DFT results

r2SCAN predicts that NbO8Zr3 (No. 25) has a ρ_calc of 6.142 g/cm^3, an average nearest-neighbor distance of 2.054 Å, a cell length a of 3.592 Å, a b lattice parameter of 7.174 Å, a cell parameter along the c axis of 5.190 Å and an average of the 4 shortest interatomic distances from the Nb site of 2.028 Å.

N12 gives AgAs2Ba2Li (No. 187) (remark: without LO-TO splitting) a top zone-centre optical mode of 328 cm⁻¹.